Computed values

compound & symmetry & case & functional & volume per atom [Å³ per atom] \\
\hline
Al2AsN & Cm & +1% biaxial strain in the (010) plane & SevenNet-l3i5 (machine-learned potential) & 16.0 \\